Computed values

formula	symmetry	method	result	experimental value
SiSb	C2/m	r²SCAN+rVV10	energy above hull 105 meV/atom; cohesive energy 3.70 eV/atom; density 4.44 g/cm³; formation energy with spin-orbit coupling 0.108 eV/atom	-
LaSCl	P21/c	r²SCAN+rVV10	energy above hull 11 meV/atom; cohesive energy 5.55 eV/atom; density 4.00 g/cm³	LaSCl (orthorhombic, α-CeSI type, Pbca): density 4.16 g/cm³ (X-ray density, X-ray powder diffraction)